Simulation summary

CuPt-ordered GaP<sub>0.5</sub>As<sub>0.5</sub>(11-20) surface, 9.8 Å thick layer by r2SCAN → calculated smallest direct gap 1.428 eV [observed: GaP0.5As0.5 (alloy, F-43m): smallest direct gap = 2.04 eV (polycrystal, 1e+17 carriers per cm³, 300 K, electroreflectance)]
ordered Mg<sub>0.25</sub>Cd<sub>0.25</sub>Zn<sub>0.5</sub>O(11-20) surface in P3m1, trigonal, 4.9 Å thick layer by LDA → ionization potential 6.10 eV